Computed values

monoclinic Ag2Al2Cu3 (C2/m), -1% uniaxial deformation along [001] by vdW-DF -> density of states within about 0.2 eV of the Fermi energy 0.269 states/eV per atom, strain energy 0.325 meV per atom, uniaxial tensile stress (negative in compression) -0.209 GPa
trigonal AuCuTe2 (P3m1) by LDA -> density of states within about 0.2 eV of the Fermi energy 0.633 states/eV per atom, mean Fermi velocity ⟨vF⟩ 5.849 10⁵ m/s
monoclinic Ca3Cd2Sb4 (C2/m) by HISS -> density of states within about 0.2 eV of the Fermi energy 0.059 states/eV per atom
orthorhombic Al2La3 (Immm) by HSE06 -> density of states within about 0.2 eV of the Fermi energy 0.593 states/eV per atom, Hill shear modulus 27.32 GPa, E_VRH 68.35 GPa, Voigt-Reuss-Hill Poisson ratio ν_VRH 0.251, vL (polycrystal) 3.930 km s⁻¹, aggregate shear-wave velocity VS 2.267 km s⁻¹
CaLuS2 (P4/mmm) by LDA -> density of states within about 0.2 eV of the Fermi energy 0.265 states/eV per atom, mean Fermi velocity ⟨vF⟩ 8.390 10⁵ m/s
D022 Ni3V, applied [100]–[001] shear of +3.38% by optB88-vdW -> density of states within about 0.2 eV of the Fermi energy 0.685 states/eV per atom, mean Fermi velocity ⟨vF⟩ 2.692 10⁵ m/s, strain energy 4.926 meV per atom, tangential stress 4.535 GPa
Na3Au2I (P4/mmm) by LDA -> density of states within about 0.2 eV of the Fermi energy 0.135 states/eV per atom
Z-phase CrNTa (P4/nmm) by HSE06 -> density of states within about 0.2 eV of the Fermi energy 0.271 states/eV per atom, Hill shear modulus 206.4 GPa, E_VRH 513.0 GPa, single-crystal elastic constant C11 677.9 GPa, single-crystal elastic constant C12 264.3 GPa, single-crystal elastic constant C13 153.3 GPa
rhombohedral ordered HgS0.25Se0.25Te0.5 (R3m), keeping the Cd4SSeTe2 lattice by r²SCAN+SOC -> density of states within about 0.2 eV of the Fermi energy 0.033 states/eV per atom
Al4BAs3Bi2 (R3m) by r²SCAN+D3(BJ)-ATM -> density of states within about 0.2 eV of the Fermi energy 0.057 states/eV per atom
AgLaPtAu (R3m) by BEEF-vdW -> density of states within about 0.2 eV of the Fermi energy 0.330 states/eV per atom, mean Fermi velocity ⟨vF⟩ 6.459 10⁵ m/s
cubic CoMn2Sn (F-43m), -2.4% uniaxial deformation along [111] by HSE03 -> density of states within about 0.2 eV of the Fermi energy 0.346 states/eV per atom, near-EF spin polarization -23.64 %, highest spin moment of any atom 4.000 μ_B, strain energy 5.586 meV per atom, uniaxial tensile stress (negative in compression) -5.439 GPa